First-principles data

Q: What does r2SCAN+rVV10 give for Hg2CdTe3 [Cc]?
A: The density is 7.15 g/cm³, the energy above competing phases is 4 meV/atom and the cohesive energy is 2.00 eV/atom.

Task: estimate the DFT (r2SCAN) result for HfRh [Pm-3m].
Answer: density 13.56 g/cm³, energy above competing phases 71 meV/atom, cohesive energy 6.78 eV/atom and states at Fermi level 0.86 per eV per atom

Task: estimate the DFT (r2SCAN) result for Pu₂Sn intermetallic [P6₃/mmc].
Answer: density 12.11 g/cm³, energy above competing phases -4 meV/atom, cohesive energy 3.84 eV/atom and states at Fermi level 2.34 per eV per atom

Q: What does DFT (r2SCAN) give for potassium ruthenium phosphide (KRu₂P₂) [I4/mmm]?
A: The density is 4.98 g/cm³, the energy above competing phases is -82 meV/atom, the cohesive energy is 4.78 eV/atom and the states at Fermi level is 0.43 per eV per atom.

Task: estimate the DFT (r2SCAN) result for Sr3Nb2O7 [Cmcm].
Answer: density 5.55 g/cm³, energy above competing phases 11 meV/atom, cohesive energy 6.23 eV/atom and states at Fermi level 0.22 per eV per atom

Q: What does DFT (r2SCAN) give for eta-Mo₃Mn₃C?
A: The density is 8.52 g/cm³, the energy above competing phases is 11 meV/atom, the cohesive energy is 4.93 eV/atom and the states at Fermi level is 0.52 per eV per atom.

Q: What does DFT (r2SCAN) give for ThPt₂Al intermetallic [P6₃/mmc] (no spin)?
A: The density is 13.42 g/cm³, the cohesive energy is 6.47 eV/atom and the states at Fermi level is 0.603 per eV per atom.

Q: What does DFT (r2SCAN) give for AcMgAgP2 [P3m1]?
A: The density is 5.96 g/cm³, the energy above competing phases is -15 meV/atom and the cohesive energy is 3.98 eV/atom.

Task: estimate the DFT (r2SCAN) result for platinum indium silicide (Pt₇InSi₂) [I4/mmm].
Answer: density 16.21 g/cm³, energy above competing phases -10 meV/atom, cohesive energy 5.81 eV/atom and states at Fermi level 0.28 per eV per atom

Q: What does hybrid DFT (HSE06) give for pyrochlore Y2Hf2O7 [Fd-3m]?
A: The density is 7.53 g/cm³ and the energy above competing phases is 38 meV/atom.

Q: What does DFT (r2SCAN) give for yttrium carbodiimide [C2/m]?
A: The density is 3.53 g/cm³, the energy above competing phases is -217 meV/atom and the cohesive energy is 6.37 eV/atom.

Task: estimate the DFT-LDA result for DyCr₄Al₈ intermetallic [I4/mmm].
Answer: density 5.14 g/cm³, energy above competing phases 30 meV/atom and states at Fermi level 0.93 per eV per atom

Q: What does r2SCAN+rVV10 give for yttrium zinc iodide (Y₄ZnI₅) [C2/m]?
A: The density is 5.29 g/cm³, the energy above competing phases is -4 meV/atom, the cohesive energy is 3.84 eV/atom and the states at Fermi level is 0.35 per eV per atom.

Q: What does r2SCANh give for B20 cobalt monosilicide?
A: The density is 6.97 g/cm³ and the energy above competing phases is 10 meV/atom.
In experiments on CoSi (P213), the density is 6.592 g/cm³ (FeSi type, X-ray).

Task: estimate the DFT (r2SCAN) result for CaNi₂Zn₃ intermetallic [P6/mmm].
Answer: density 6.36 g/cm³, energy above competing phases -37 meV/atom, cohesive energy 2.94 eV/atom and states at Fermi level 0.50 per eV per atom

Q: What does r2SCAN+rVV10 give for Ag₂SnTeS₂ [Pna2₁] (no spin)?
A: The density is 5.56 g/cm³ and the cohesive energy is 3.31 eV/atom.

Task: estimate the r2SCAN+rVV10 result for BaEr2Te4 [Pnma].
Answer: density 6.71 g/cm³ and energy above competing phases -42 meV/atom

Q: What does DFT (r2SCAN) give for ZrTa₉Si₆N₂ [Amm2] (no spin)?
A: The density is 12.18 g/cm³, the cohesive energy is 7.19 eV/atom and the states at Fermi level is 0.376 per eV per atom.

Q: What does DFT (r2SCAN) give for NaCu₇Sb₈F₄₈ [Fm3̄m]?
A: The density is 3.69 g/cm³, the energy above competing phases is 59 meV/atom and the cohesive energy is 3.66 eV/atom.

Task: estimate the r2SCAN+rVV10 result for NaSb₄Te₇ [P3̄m1].
Answer: density 6.05 g/cm³, energy above competing phases 16 meV/atom, cohesive energy 2.73 eV/atom and states at Fermi level 0.26 per eV per atom

Q: What does DFT (r2SCAN) give for Sc2Ru3Si4 [C2/c]?
A: The density is 6.34 g/cm³, the energy above competing phases is -96 meV/atom, the cohesive energy is 6.00 eV/atom and the states at Fermi level is 0.43 per eV per atom.

Task: estimate the DFT (r2SCAN) result for scandium vanadium boride (ScVB₄) [P6/mmm].
Answer: density 4.39 g/cm³, energy above competing phases -32 meV/atom, cohesive energy 6.46 eV/atom and states at Fermi level 0.21 per eV per atom

Task: estimate the r2SCAN+U result for NiGeTeO₆ [P4₂nm].
Answer: density 6.38 g/cm³ and energy above competing phases -5 meV/atom

Q: What does DFT (r2SCAN) give for LiGe₃P₃ [Pbam]?
A: The density is 3.66 g/cm³, the energy above competing phases is -2 meV/atom and the cohesive energy is 3.56 eV/atom.